First-principles data

According to AM05, ZnCd3S4 [P1] has a volume per atom of 23.7 Å^3/atom.
At the GGA-PBEsol level, AlAsBiP [Pmm2, orthorhombic] (under 0.5 GPa pressure) shows a volume per atom of 26.9 Å^3/atom.
At the r2SCAN+rVV10 level, C4GePb3 [Pmm2, orthorhombic] shows a volume per atom of 16.9 Å^3/atom.
At the GGA-PBE level, Cu5Ir [R-3m, rhombohedral] (under 6 GPa pressure) shows a volume per atom of 12.8 Å^3/atom.